First-principles data

When cyclo-CH(O)CHCHCHCH adsorbed on Rh(111) is calculated with rev-vdW-DF2 (remark: this method missed its lab check), the formation energy (gas-phase references: H2O, CH4, H2) is 4.80 eV.
We ran ωB97M-V//ωB97X-D3(BJ) on dissociative electron attachment to gas-phase SeCl(SH) producing SeCl⁻ and SH (remark: not checked against measurements) and found that its E_th (thermochemical, 0 K) is -0.04 eV.
We ran PBE0-D3(BJ) on gaseous [NbI5]2 and found that its molecular dipole moment is 0.00 D, its energy of the highest occupied molecular orbital is -7.07 eV, its computed H-L gap is 2.63 eV, its ZPE is 19.1 kJ mol⁻¹, its standard molar entropy at 298 K is 745 J/(mol K) and its harmonic IR peak position of the most intense band is 244 cm-1.
We ran DFT (r2SCAN) on a Ga atom (neighbours O at 1.86, 1.87, 1.88 and 1.89 Å; nearest metal Ga at 2.98 Å; 3.97 Å from the defect) at an O vacancy holding one H (charge 0; as H on metal; the missing O was bonded to 2 In, 1 Ga and 1 Zn; nearest metals In at 2.0 Å, In at 2.1 Å, In at 2.5 Å, Zn at 2.6 Å and Ga at 3.2 Å) in amorphous In-Ga-Zn-O (In:Ga:Zn = 3:1:1) (remark: not checked against measurements; a learned potential made the glass; this method's Ga and In couplings were 30 to 70% too small in two measured radicals; the isotropic part lacks core polarization; this form is never the stable one in HSE06) and found that its ⁶⁹Ga Fermi-contact hyperfine constant is 47.5 MHz, its ⁶⁹Ga hyperfine tensor eigenvalue closest to zero is 44.1 MHz, its ⁶⁹Ga hyperfine coupling A_yy (intermediate-magnitude principal value) is 44.4 MHz and its largest-magnitude ⁶⁹Ga A-tensor principal component is 54.0 MHz.
When the gas-phase dissociative ionization e⁻ + Si(NCO) → Si⁺ + NCO + 2 e⁻ is calculated with B2GP-PLYP-D3(BJ)//ωB97X-D3(BJ) (remark: not checked against measurements), the E_th (thermochemical, 0 K) is 12.76 eV.
We ran DFT (r2SCAN) on a Ga atom (bonded to 4 O at 1.84 to 1.88 Å) in amorphous InGaZnO4 of low density (4.75 g/cm³) (defect-free, quenched sample 8) (remark: such values missed their lab check; a learned potential made the glass) and found that its ⁷¹Ga quadrupole coupling C_Q (eQV_zz/h) is -9.0 MHz and its electric field gradient asymmetry parameter is 0.88.
When C on O's site next to N on O's site in monoclinic HfO2 (P21/c) (charge +3, at a 3-fold site of O, C1 symmetry) is calculated with PBEsol at r2SCAN's lattice, the bond length r(C–N) in the defect centre is 1.191 Å.
When the reaction Ru(Me-amd)2(CO)2* → Ru(Me-amd)(CO)2* + Me-amd* on Ru(0001) precovered with 10.1 H per nm² (1.59 nm² cell, Me-amd: N,N'-dimethylacetamidinate) is calculated with rev-vdW-DF2 (remark: the search may have missed a lower arrangement of the layer; DFT didn't follow the whole path), the d_TS(Ru-N), breaking bond is 2.13 Å, the imaginary frequency of the transition state (magnitude, rigid slab) is 80 cm-1, the net Bader charge of the adsorbate at the transition state is -0.85 e and the E_ZPE(TS) − E_ZPE(IS) is -0.04 eV.